When the Zn_Ni substitution at the CSL Σ9 (221)[11̄0] symmetric tilt boundary in NiAl (CsCl structure) (one solute atom per 0.74 nm²) is calculated with RPBE (remark: not checked against measurements; the cut leaves faces that lie above the crystal's plain ones), the solute-induced change in the work of separation per solute atom in the Rice-Wang model, lowest-energy site on either fracture surface (negative = embrittling) is -0.86 eV.
When the Mg-doped Σ19(331)[11̄0] symmetric tilt GB of fcc Al (one solute atom per 0.87 nm²) is calculated with RPBE (remark: only its sign in r2SCAN was checked against measurements), the solute-induced change in the work of separation per solute atom in the Rice-Wang model, lowest-energy site on either fracture surface (negative = embrittling) is -0.20 eV.